formula, symmetry, method, remark, result
Sc7In, Fm-3m, LDA, -, average volume per atom 22.0 Å3/atom
MgNi2Al, P63/mmc, PBEsol, without LO-TO splitting, ω_max(Γ) 359 cm⁻¹